Computed values

the gas-phase dissociative ionization e⁻ + SnCl(NMe2) → SnCl + NMe2⁺ + 2 e⁻ was studied in r2SCAN-D4//ωB97X-D3(BJ) (remark: not checked against measurements; a ground state's spin is unsure; the ion is taken intact, though it has a lower isomer), where its thermochemical threshold E<sub>th</sub>(0 K) equals 11.24 eV.

the negative-ion formation pathway Hf(SH) + e⁻ → SH⁻ + Hf in the gas phase was studied in ωB97M-V//ωB97X-D3(BJ) (remark: not checked against measurements; an atom's spin-orbit lowering may be too small; the neutral has a lower form), where its thermochemical threshold E<sub>th</sub>(0 K) equals 1.49 eV.

Within CCSD(T)//ωB97X-D3(BJ), the gas-phase dissociative ionization e⁻ + Si(NH2)(NMe2) → Si(NMe2)⁺ + NH2 + 2 e⁻ (remark: not checked against measurements) is found to have a thermochemical threshold E<sub>th</sub>(0 K) of 10.59 eV.

Within PBE0-D3(BJ)//ωB97X-D3(BJ), the gas-phase dissociative ionization e⁻ + Nb(NtBu)(NEt2)3 → Nb(NtBu)(NEt2)2⁺ (rearranged) + NEt2 + 2 e⁻ (remark: not checked against measurements) is found to have a thermochemical threshold E<sub>th</sub>(0 K) of 8.91 eV.

the HfCl<sub>3</sub>(PH<sub>3</sub>)⁻ + Cl dissociation channel of electron attachment to an isolated HfCl<sub>4</sub>(PH<sub>3</sub>) molecule was studied in ωB97M-V//ωB97X-D3(BJ) (remark: not checked against measurements; a ground state's spin is unsure), where its thermochemical threshold E<sub>th</sub>(0 K) equals 4.05 eV.

the gas-phase dissociative ionization e⁻ + GaMe2(OSiH3) → GaMe(OSiH3) + CH3⁺ + 2 e⁻ was studied in CCSD(T)//ωB97X-D3(BJ) (remark: not checked against measurements), where its thermochemical threshold E<sub>th</sub>(0 K) equals 13.04 eV.

Within r2SCAN-D4//ωB97X-D3(BJ), electron attachment to an isolated CoF<sub>2</sub>(OH) molecule with dissociation into neutral CoF<sub>2</sub> and the OH⁻ anion (remark: not checked against measurements) is found to have a thermochemical threshold E<sub>th</sub>(0 K) of 1.11 eV.

Within r2SCAN-D4//ωB97X-D3(BJ), gas-phase V(NH<sub>2</sub>)<sub>3</sub>⁺ production via e⁻ + V(NH<sub>2</sub>)<sub>4</sub> → V(NH<sub>2</sub>)<sub>3</sub>⁺ + NH<sub>2</sub> + 2e⁻ (remark: not checked against measurements) is found to have a thermochemical threshold E<sub>th</sub>(0 K) of 10.03 eV.

Within B2GP-PLYP-D3(BJ)//ωB97X-D3(BJ), the dissociation of an isolated C<sub>2</sub>F<sub>5</sub>CN molecule into CF<sub>2</sub>CF<sub>2</sub>CN and F⁻ upon capture of a free electron (parent molecule: pentafluoropropionitrile) (remark: not checked against measurements) is found to have a thermochemical threshold E<sub>th</sub>(0 K) of 1.85 eV.

Within ωB97M-V//ωB97X-D3(BJ), the Sc⁺ + NH<sub>2</sub>⁻ ion-pair channel in electron collisions with gas-phase Sc(NH<sub>2</sub>) (remark: not checked against measurements) is found to have a thermochemical threshold E<sub>th</sub>(0 K) of 9.38 eV.

Within B2GP-PLYP-D3(BJ)//ωB97X-D3(BJ), the dissociation of an isolated CFI<sub>2</sub> molecule into CI<sub>2</sub> and F⁻ upon capture of a free electron (remark: not checked against measurements) is found to have a thermochemical threshold E<sub>th</sub>(0 K) of 0.93 eV.

Within B2GP-PLYP-D3(BJ)//ωB97X-D3(BJ), the gas-phase dissociative electron attachment e⁻ + AlH(tBu) → AlH + tBu⁻ (remark: not checked against measurements) is found to have a thermochemical threshold E<sub>th</sub>(0 K) of 1.57 eV.

the electron-induced dipolar dissociation of gaseous Fe(CO)(NO)<sub>2</sub> into Fe(CO)(NO)⁺ and NO⁻ was studied in ωB97M-V//ωB97X-D3(BJ) (remark: not checked against measurements; spin-contaminated; a ground state's spin is unsure), where its thermochemical threshold E<sub>th</sub>(0 K) equals 8.83 eV.

Within r2SCAN-D4//ωB97X-D3(BJ), the electron-induced dipolar dissociation of gaseous ZrCl(NH<sub>2</sub>) into ZrCl⁺ and NH<sub>2</sub>⁻ (remark: not checked against measurements; a ground state's spin is unsure) is found to have a thermochemical threshold E<sub>th</sub>(0 K) of 10.40 eV.

the gas-phase dissociative electron attachment e⁻ + Mn(OH)(CO)3 → Mn(CO)3 + OH⁻ was studied in ωB97M-V//ωB97X-D3(BJ) (remark: not checked against measurements; the double hybrid and the other functionals disagree), where its thermochemical threshold E<sub>th</sub>(0 K) equals 2.47 eV.

Within B2GP-PLYP-D3(BJ)//ωB97X-D3(BJ), the gas-phase dissociative ionization e⁻ + Si(OMe)2(OiPr) → Si(OMe)(OiPr) + OCH3⁺ (rearranged) + 2 e⁻ (remark: not checked against measurements) is found to have a thermochemical threshold E<sub>th</sub>(0 K) of 10.03 eV.

the gas-phase dissociative ionization e⁻ + MoOCl(OEt) → MoO(OEt)⁺ + Cl + 2 e⁻ was studied in ωB97M-V//ωB97X-D3(BJ) (remark: not checked against measurements), where its thermochemical threshold E<sub>th</sub>(0 K) equals 11.88 eV.

Within PBE0-D3(BJ)//ωB97X-D3(BJ), the gas-phase ion-pair formation e⁻ + GeCl2(OEt) → GeCl(OEt)⁺ + Cl⁻ + e⁻ (remark: not checked against measurements) is found to have a thermochemical threshold E<sub>th</sub>(0 K) of 7.82 eV.

Within PBE0-D3(BJ)//ωB97X-D3(BJ), dissociative electron ionisation of isolated PtCl2(CO) (products: PtCl2, CO⁺, 2 e⁻) (remark: not checked against measurements) is found to have a thermochemical threshold E<sub>th</sub>(0 K) of 15.72 eV.

the gas-phase dissociative ionization e⁻ + iBu → CH3CH(CH)CH3 + H⁺ + 2 e⁻ (parent molecule: isobutyl radical) was studied in ωB97M-V//ωB97X-D3(BJ) (remark: not checked against measurements), where its thermochemical threshold E<sub>th</sub>(0 K) equals 18.06 eV.

the gas-phase dissociative ionization e⁻ + HfCl2(NEt2) → HfCl(NEt2) + Cl⁺ + 2 e⁻ was studied in r2SCAN-D4//ωB97X-D3(BJ) (remark: not checked against measurements; the spin-orbit correction may lower a closed shell slightly too much), where its thermochemical threshold E<sub>th</sub>(0 K) equals 18.50 eV.

the process WH<sub>2</sub>Cl(g) + e⁻ → WH<sub>2</sub>⁺(g, rearranged) + Cl(g) + 2e⁻ was studied in PBE0-D3(BJ)//ωB97X-D3(BJ) (remark: not checked against measurements), where its thermochemical threshold E<sub>th</sub>(0 K) equals 12.76 eV.

the gas-phase dissociative electron attachment e⁻ + THF → C4H7O⁻ (SMILES [CH]1CCCO1) + H (parent molecule: tetrahydrofuran) was studied in PBE0-D3(BJ)//ωB97X-D3(BJ) (remark: not checked against measurements), where its thermochemical threshold E<sub>th</sub>(0 K) equals 4.10 eV.

Within B2GP-PLYP-D3(BJ)//ωB97X-D3(BJ), the gas-phase EI fragmentation C<sub>2</sub>HF<sub>5</sub> + e⁻ → [CF<sub>3</sub>CHF]⁺ + F + 2e⁻ (parent molecule: pentafluoroethane) (remark: this method's mean absolute error is over its lab check's limit) is found to have a thermochemical threshold E<sub>th</sub>(0 K) of 14.58 eV.

Within ωB97M-V//ωB97X-D3(BJ), the gas-phase ion-pair formation e⁻ + HfCl2(NMe2) → HfCl(NMe2)⁺ + Cl⁻ + e⁻ (remark: not checked against measurements) is found to have a thermochemical threshold E<sub>th</sub>(0 K) of 8.22 eV.

Within B2GP-PLYP-D3(BJ)//ωB97X-D3(BJ), the O<sub>2</sub>⁻ + H dissociation channel of electron attachment to an isolated HO<sub>2</sub> molecule (parent molecule: hydroperoxyl radical) (remark: not checked against measurements) is found to have a thermochemical threshold E<sub>th</sub>(0 K) of 1.53 eV.

the gas-phase ion-pair formation e⁻ + LaCl2(NMe2) → LaCl(NMe2)⁺ + Cl⁻ + e⁻ was studied in r2SCAN-D4//ωB97X-D3(BJ) (remark: not checked against measurements), where its thermochemical threshold E<sub>th</sub>(0 K) equals 6.88 eV.

Within B2GP-PLYP-D3(BJ)//ωB97X-D3(BJ), F⁺ fragment ion production via e⁻ + BF<sub>2</sub>Br → BFBr + F⁺ + 2e⁻ in the gas phase (remark: not checked against measurements) is found to have a thermochemical threshold E<sub>th</sub>(0 K) of 24.48 eV.

Within ωB97M-V//ωB97X-D3(BJ), the gas-phase dissociative electron attachment e⁻ + Si(NMe2)3(OEt) → Si(NMe2)3 + OEt⁻ (remark: not checked against measurements) is found to have a thermochemical threshold E<sub>th</sub>(0 K) of 3.68 eV.

Within r2SCAN-D4//ωB97X-D3(BJ), the gas-phase dissociative ionization e⁻ + InMe(NH3) → In(NH3) + CH3⁺ + 2 e⁻ (remark: not checked against measurements) is found to have a thermochemical threshold E<sub>th</sub>(0 K) of 12.22 eV.

the gas-phase dissociative electron attachment e⁻ + BMe(NMe2) → B(NMe2) + CH3⁻ was studied in PBE0-D3(BJ)//ωB97X-D3(BJ) (remark: not checked against measurements), where its thermochemical threshold E<sub>th</sub>(0 K) equals 3.22 eV.

Within B2GP-PLYP-D3(BJ)//ωB97X-D3(BJ), the gas-phase dissociative ionization e⁻ + HfCl2(OEt) → HfCl(OEt)⁺ + Cl + 2 e⁻ (remark: not checked against measurements) is found to have a thermochemical threshold E<sub>th</sub>(0 K) of 11.83 eV.